Computed values

DFT-r2SCAN predicts that an As-for-Pb substitution (As_Pb) (6-fold site) in shandite-type Rh3Pb2Se2 (1 of 8 replaced) has a ΔE_sub of 0.81 eV.

DFT-PBE gives cesium tin(IV) iodide double perovskite (111) (20.9-Å-thick slab) an E_surf of 0.04 J m-2.

DFT-PBEsol predicts that Ta2NbSi6 (001) in C222, No. 21 (19.8-Å-thick slab) has a work function of 4.27 eV.

DFT (LDA) gives In2GaP3 (100) in I-4m2, No. 119 (6.1-Å-thick slab) an electron affinity of 5.03 eV.

DFT-PBEsol gives TiNiSi2 in Pmmn, No. 59 a density of states N(E) averaged over approximately E_F ± 0.4 eV of 0.450 states/eV per atom.

DFT-PBEsol gives a neutral missing As atom (V_As) (site 1 of 4) in Ga3SbAs2 in P3m1, No. 156 (48 atoms/cell) an avg. 1NN radial relaxation around the defect (+ outward, − inward) of -0.358 Å and a largest displacement of a host atom of 0.734 Å.

DFT-PBEsol predicts that Cu3Au-type TiPt3 (111) (13.5-Å-thick slab) has an E_surf of 1.99 J m-2.

PET-OMAD-S (machine-learned potential) gives Sb substituting for Ge in Ni4GeSi3 in R3 (1 in 4) a ΔE_sub of 1.53 eV.